Computed values

the complex of Ta(SiCl3)Br4 with SiBrCl3 resulting from gas-phase silyl group transfer between TaBr5 and Si2Cl6 (spin singlet) was studied in r²SCAN-D4//ωB97X-D3(BJ) (remark: not checked against measurements), where its enthalpy relative to the separated reactants at 298 K equals 26.7 kJ mol⁻¹. SiH2Br2 adsorbed on the ScSi (010) face terminated by scandium and silicon (c axis shortest, b axis longest) was studied in r²SCAN+rVV10//rev-vdW-DF2 (remark: the same calculation in rev-vdW-DF2 missed its lab check on binding energies; an adsorbate has partly split; some starts fell apart, so it may be short-lived), where its ΔG_ads (harmonic approximation, 200 °C, 10 Pa) equals -2.03 eV, its ΔG_ads (harmonic approximation, 300 °C, 10 Pa) equals -1.79 eV and its ΔG_ads (harmonic approximation, 400 °C, 10 Pa) equals -1.55 eV. Within transition-state theory on HSE06-D3(BJ)//r²SCAN+rVV10, the reaction N-H* + N-Ga(NH2)2* → (N)2Ga(NH2)* + NH3 (condensation; following N-H* + GaMe3 → N-GaMe2* + CH4 and then N-GaMe2* + NH3 → N-GaMe(NH2)* + CH4 and then N-GaMe(NH2)* + NH3 → N-Ga(NH2)2* + CH4; the grafted Ga is bonded to one N and one NH2 of the surface) on AlN(10-10), outermost Al atoms each bonded to one NH2, outermost N atoms each bonded to one H (periodic surface cell, 0.93 nm²) (remark: not checked against measurements; the products lie above the transition state) is found to have a lg(k/s⁻¹) at 100 °C of 2.3, a lg(k/s⁻¹) at 200 °C of 4.5, a lg(k/s⁻¹) at 300 °C of 5.9 and a lg(k/s⁻¹) at 400 °C of 6.8. Within rev-vdW-DF2, the band of the symmetric C-H stretch of CH3 bonded to Al (one mode per cell) at the reacting site before the step Cl* + AlMe2* → AlMe2Cl (earlier: AlMe2Cl monomer dissociates at its bond to Cl) on adsorbate-free Ir(111) (supercell cross-section 1.0 nm²) (remark: not checked against measurements) is found to have an integrated IR absorption intensity per cell, polarised along the surface normal of 3.1 km/mol. gaseous Co(O)H (name: hydridooxocobalt) was studied in binary-encounter-Bethe (BEB) theory on G0W0 levels//ωB97X-D3(BJ) (remark: not checked against measurements), where its σ_max (total electron-impact ionization) equals 5.54 Å² and its peak position of the electron-impact ionization cross section equals 98 eV. Within r²SCAN+rVV10, a lone zinc adatom on monolayer MoS2 (adsorption only, no surface reaction) (remark: this method missed its lab check) is found to have an atomic binding energy to the surface, referenced to the atom in vacuum (positive if bound) of 0.19 eV. Within HSE06 on r²SCAN geometries, an O atom (bonded to 1 In and 2 Ga; 3.97 Å from the defect) at an O vacancy (charge +2; the missing O was bonded to 2 In and 1 Ga; nearest metals Ga at 2.1 Å, In at 2.2 Å, In at 2.4 Å, Ga at 2.9 Å and Ga at 3.4 Å) in a-InGaO (In:Ga = 1:2) (remark: such values missed their lab check; a learned potential made the glass) is found to have a C_Q(¹⁷O) of 4.88 MHz. An ordered monolayer of the amine C6H7N (R-NH2 → RNH2*, R = phenyl) on bare hexagonal La2O3(0001) (4.99 molecules per nm², 2 per cell) was studied in rev-vdW-DF2, where its mean number of adsorbate–substrate bonds equals 1 per molecule and its mean bond length between adsorbate N and surface La equals 2.90 angstrom. Within PBEsol ΔSCF on r²SCAN+rVV10 geometries, a surface Al atom (bonded to 4 O and F, and to O of the adsorbate; 1.7 Å below the adsorbate-free surface's top heavy atom) beside intact adsorbed hexafluoroacetylacetone (enol) on amorphous Al2O3 with 7.2 F per nm² (coverage 0.90 per nm²) (remark: its lab check passed, but had no case like this; one small patch, and a learned potential made the glass; the surface is metastable, as it has a lower form) is found to have a binding energy offset of the aluminum 2p3/2 photoemission peak from the substrate's own peak of 0.66 eV. Within ωB97X-D3(BJ), the gas-phase ligand exchange ScCp2Cl + GeH4 → ScHCp2 + GeH3Cl is found to have a d(Sc–H) of the new bond in the first product of 1.82 angstrom, a MBO(Sc–H) for the new bond in the first product of 0.96, a net atomic charge of Sc in the first product by Hirshfeld partitioning of 0.40 e, a new Ge–Cl bond length in the second product of 2.15 angstrom, a Mayer's bond order for the new germanium-chlorine bond in the second-listed product of 1.01 and a q(Ge) (Hirshfeld, second product) of 0.33 e. An O atom (bonded to 3 Hf at 2.07 to 2.19 Å; 4.1 Å from the defect's centre; 3.0 Å into the amorphous HfO2 from the interface) at an O vacancy (charge +2; 1.5 Å into the amorphous HfO2 from the interface) in a stack of amorphous HfO2 on monolayer WSe2 was studied in PBEsol ΔSCF on HSE06+D3(BJ) geometries (remark: atoms' shifts narrowly missed their lab check; one small model of the interface; includes a wider rearrangement of the stack), where its O 1s binding energy shift relative to the average inside the defect-free amorphous HfO2 equals 0.15 eV, its O 1s initial-state shift with respect to the average binding energy in the interior of the amorphous HfO2 without the defect equals 0.20 eV and its O 1s CLS, screening part (ref. mean line inside defect-free a-HfO2) equals -0.05 eV. Within ωB97X-D3(BJ), gaseous MgPh2 (name: diphenylmagnesium) is found to have a Mg–C distance (center to ligand) of 2.076 angstrom and a θ(C–Mg–C) of 180 °. Within LDA, an α-In2Se3-type monolayer of Al2S2Se (S-Al-Se-Al-S from the bottom) (in a form with sixfold metals and the middle anion centred (AbCaB), on the polar form's lattice) (remark: not checked against measurements) is found to have a ΔE relative to the polar phase of -51.28 meV per 5-atom cell. interstitial oxygen in amorphous gallium zinc oxide (Ga:Zn = 5:1) (site where it relaxes to a peroxide ion in the 0 charge state, one O coordinated to Ga at 1.92 and 2.02 Å, the other to Zn at 1.99 Å and Ga at 2.05 Å, Fermi level at the CBM, relative to ½O2) was studied in DD-PBE0 (remark: a learned potential made the glass; not checked against measurements, and a related check on crystals missed; one site in one model), where its formation energy of the defect in the 0 charge state equals 1.57 eV and its formation energy of the defect in the -2 charge state equals -3.38 eV. Within rev-vdW-DF2, Si2H6 adsorbed on Si-terminated Mo3Si(110) precovered with 17.0 O per nm² (1.35 nm² cell) (remark: the surface itself rearranges; the layer rearranges into a lower form than its reference; it may split as it lands; the layer has a lower arrangement that the search missed; the search may have missed a lower arrangement of the layer; may include a further rebuilding of the surface) is found to have a d(H_ads–Si_surf), shortest of 1.70 angstrom, a longest silicon-hydrogen bond length in the adsorbate of 1.58 angstrom and an internal Si-Si bond length of the adsorbate of 2.35 angstrom. Na_Zn substitutional defect at a 30° Shockley partial with Zn core in ZnSe (F-43m) (Burgers vector 1/6⟨112⟩, line along ⟨110⟩, glide plane (111), core structure: glide set, unreconstructed, one defect per 16.0 Å of line) was studied in HSE06 on r²SCAN geometries (remark: the same calculation in r2SCAN missed its lab check in Si; includes the potential of a charged line, which depends on the cell), where its E_b to the dislocation (q = -1, E_b > 0 attractive) equals 0.97 eV.